Ni(CO)4 adsorbate on the NiAl(110) slab with mixed Al–Ni termination and a pre-existing adlayer of 4.3 C2H5 units per nm², 0.94 nm² cell by rev-vdW-DF2 (remark: the layer rearranges into a higher form than its reference, and a lower one may exist) → shortest Ni_ads–Ni_surf distance 2.54 Å, shortest Ni–Al bond length between adsorbate and surface 2.65 Å, shortest C–Ni bond length between adsorbate and surface 1.79 Å, largest Ni-C bond length inside the adsorbate 2.20 Å, largest C-O bond length inside the adsorbate 1.18 Å